Relaxed structures from a DFT study of the aqueous equilibrium [VO(C2HO4)(OH)(H2O)2]⁺ + C2H2O4 ⇌ [VO(C2HO4)(C2H2O4)(OH)(H2O)2]⁺; ligand, in any protonation state: oxalate

They can include metastable forms and fragments. Learned potentials proposed many of the starting structures.

A dissolved species (4 C, 8 H, 12 O and 1 V atoms, charge +1, singlet), relaxed in B3LYP-D4 in a continuum of water:
25
pbc="F F F"
V 1.797 -0.549 -0.305
O -2.295 0.888 -3.34
C -1.496 1.052 -2.448
O -1.488 2.059 -1.594
C -0.351 0.033 -2.198
O 0.41 0.345 -1.187
O -0.254 -0.946 -2.907
O -1.859 -0.898 0.561
C -1.862 0.168 1.142
O -2.888 0.97 1.265
C -0.587 0.7 1.834
O 0.511 0.255 1.569
O -0.83 1.63 2.72
O 2.774 0.839 0.134
O 2.56 -1.231 -1.472
O 0.456 -2.109 -0.003
O 2.673 -1.578 1.258
H -2.232 2.665 -1.778
H -3.674 0.602 0.811
H 0.001 1.935 3.14
H 3.632 0.994 -0.306
H -0.45 -1.787 0.249
H 0.35 -2.693 -0.773
H 2.968 -1.038 2.012
H 2.134 -2.306 1.617

A dissolved species (4 C, 6 H, 11 O and 1 V atoms, charge +1, singlet), relaxed in B3LYP-D4 in a continuum of water:
22
pbc="F F F"
V 0.279 -0.33 -1.64
O -0.081 1.425 -0.921
C -1.24 1.758 -0.443
O -1.579 2.825 0.017
C -2.2 0.553 -0.525
O -1.732 -0.485 -1
O -3.416 0.643 -0.115
O 1.285 1.568 2.711
C 1.536 0.724 1.889
O 2.541 0.737 1.029
C 0.67 -0.538 1.708
O 0.413 -1.012 0.616
O 0.238 -1 2.847
O 0.163 -2.331 -1.66
O -0.033 -0.17 -3.157
O 2.009 -0.136 -1.595
H -3.618 1.541 0.226
H 3.082 1.547 1.128
H -0.33 -1.788 2.717
H -0.416 -2.752 -2.322
H 0.016 -2.777 -0.805
H 2.413 0.001 -0.706

A dissolved species (4 C, 8 H, 12 O and 1 V atoms, charge +1, singlet), relaxed in B3LYP-D4 in a continuum of water:
25
pbc="F F F"
V -1.105 0.829 -0.003
O 3.023 1.579 -3.016
C 2.01 1.205 -2.479
O 1.262 0.179 -2.856
C 1.461 1.909 -1.21
O 0.201 1.678 -0.946
O 2.178 2.636 -0.564
O 1.88 0.708 2.269
C 0.762 0.259 2.216
O -0.25 0.846 1.612
C 0.376 -1.07 2.916
O -0.706 -1.603 2.765
O 1.351 -1.527 3.66
O -2.01 0.205 -1.714
O -2.149 1.972 0.171
O -2.273 -0.628 0.855
O 0.141 -0.988 -0.449
H 1.647 -0.257 -3.643
H 1.096 -2.369 4.091
H -2.964 0.369 -1.82
H -1.82 -0.689 -2.049
H -2.639 -1.313 0.27
H -1.787 -1.086 1.595
H -0.258 -1.866 -0.347
H 0.572 -0.975 -1.324

A dissolved species (4 C, 6 H, 11 O and 1 V atoms, charge +1, singlet), relaxed in B3LYP-D4 in a continuum of water:
22
pbc="F F F"
V 1.134 -0.358 0.625
O -1.568 -2.852 0.023
C -2.116 -2.365 0.994
O -3.311 -2.667 1.43
C -1.448 -1.264 1.857
O -0.156 -1.15 1.618
O -2.054 -0.608 2.664
O 0.718 3.224 -0.305
C 0.948 2.866 -1.444
O 0.814 3.661 -2.473
C 1.409 1.423 -1.793
O 1.703 0.689 -0.75
O 1.499 1.068 -2.944
O 0.68 1.347 1.533
O 2.448 -0.826 1.295
O 0.718 -1.752 -0.731
H -3.727 -3.353 0.868
H 1.026 3.196 -3.31
H -0.062 1.382 2.163
H 0.659 2.15 0.931
H -0.133 -2.254 -0.571
H 0.818 -1.558 -1.68

A dissolved species with 12 outer waters (4 C, 32 H, 24 O and 1 V atoms, charge +1, singlet), relaxed in B3LYP-D4 in a continuum of water:
61
pbc="F F F"
V 1.648 -0.187 0.094
O -2.188 0.781 -3.334
C -1.429 1.22 -2.48
O -1.621 2.262 -1.732
C -0.094 0.482 -2.195
O 0.414 0.758 -1.043
O 0.353 -0.3 -3.024
O -2.217 -0.815 0.101
C -2.391 0.219 0.729
O -3.496 0.888 0.812
C -1.203 0.822 1.513
O -0.163 0.188 1.594
O -1.395 1.996 2.03
O 2.292 1.296 0.76
O 2.742 -0.698 -0.892
O 0.381 -1.761 -0.13
O 2.291 -1.17 1.719
H -2.539 2.754 -1.886
H -4.279 0.488 0.219
H -0.509 2.31 2.444
H 3.288 1.499 0.598
H -0.575 -1.537 -0.026
H 0.498 -2.441 -0.873
H 2.057 -0.77 2.619
H 2.219 -2.183 1.737
O 0.687 -3.538 -1.988
H 0.091 -3.304 -2.744
H 0.389 -4.408 -1.68
O 2.349 -3.755 1.581
H 3.214 -3.794 1.095
H 2.51 -4.195 2.429
O -0.849 -2.588 -4.047
H -1.804 -2.63 -3.887
H -0.595 -1.668 -3.826
O -4.293 3.648 0.739
H -3.737 4.311 1.177
H -3.893 2.788 0.974
O -4.909 1.196 -2.995
H -5.458 1.022 -3.775
H -3.98 1.003 -3.258
O 1.735 -0.022 4.005
H 2.514 0.045 4.578
H 1.494 0.904 3.785
O 4.811 1.583 0.39
H 5.084 0.701 0.747
H 5.209 2.24 0.983
O 4.679 -3.511 0.189
H 5.398 -4.134 0.373
H 4.98 -2.65 0.559
O -3.802 3.501 -1.949
H -4.054 3.616 -0.997
H -4.424 2.835 -2.317
O -5.395 0.074 -0.594
H -5.421 -0.893 -0.676
H -5.259 0.421 -1.517
O 0.989 2.51 2.894
H 1.292 3.399 3.137
H 1.513 2.238 2.104
O 5.099 -0.979 1.356
H 5.599 -1.056 2.184
H 4.154 -1.011 1.62

A dissolved species with 12 outer waters (4 C, 32 H, 24 O and 1 V atoms, charge +1, singlet), relaxed in B3LYP-D4 in a continuum of water:
61
pbc="F F F"
V 1.044 -0.483 -0.645
O -3.809 -0.738 -2.673
C -2.819 -0.088 -2.391
O -2.768 1.21 -2.257
C -1.466 -0.807 -2.126
O -0.56 -0.043 -1.606
O -1.367 -1.997 -2.38
O -2.409 -0.129 0.911
C -2.28 1.083 0.99
O -3.234 1.959 0.918
C -0.881 1.712 1.18
O 0.125 1.13 0.803
O -0.886 2.868 1.766
O 1.954 0.878 -1.237
O 1.588 -1.696 -1.466
O -0.173 -1.583 0.56
O 2.292 -0.639 0.938
H -3.704 1.63 -2.317
H -4.153 1.537 0.705
H 0.078 3.244 1.826
H 2.698 0.715 -1.945
H -1.047 -1.173 0.773
H -0.262 -2.569 0.359
H 2.655 0.228 1.319
H 2.017 -1.227 1.712
O 1.526 3.708 1.736
H 1.666 3.811 0.75
H 1.729 4.565 2.142
O 3.745 0.463 -2.98
H 4.136 -0.446 -2.846
H 4.482 1.084 -2.873
O 4.754 -1.997 -2.585
H 4.281 -2.648 -3.125
H 4.55 -2.24 -1.649
O 2.37 -4.34 1.126
H 2.768 -5.191 1.363
H 3.081 -3.818 0.68
O 1.735 3.633 -0.91
H 2.534 4.001 -1.317
H 1.807 2.659 -1.038
O -5.101 2.294 -2.171
H -5.713 2.001 -2.865
H -5.424 1.874 -1.338
O -0.164 -4.142 0.123
H -0.193 -4.342 -0.825
H 0.769 -4.316 0.402
O 3.294 1.553 1.926
H 2.674 2.318 1.954
H 3.579 1.418 2.843
O -5.535 1.068 0.26
H -5.581 0.102 0.18
H -6.261 1.334 0.889
O 1.745 -2.311 2.889
H 2.416 -2.249 3.586
H 1.959 -3.14 2.398
O -7.457 1.903 1.945
H -7.297 1.639 2.866
H -8.339 1.554 1.74
O 4.185 -2.538 0.057
H 3.65 -1.771 0.36
H 4.993 -2.515 0.594
